First-principles data

According to RPBE on rescaled r2SCAN geometries, cleavage through a sheet of Be on Ir sites in the (111) plane of Ir [Fm-3m] (3.91 Be per nm² or 1 per 4 primitive cells of the plane, neutral cell, cut between atomic planes 2.22 Å apart) (remark: not checked against measurements) has a change in rigid work of separation per Be atom relative to the pure crystal of 0.33 eV, an ideal cleavage strength (rigid separation, estimated at the opening where the r2SCAN stress peaks) of 37.0 GPa and a relative change in cohesive strength vs. the pure crystal (estimated at the r2SCAN peak-stress separation) of -0.9 %.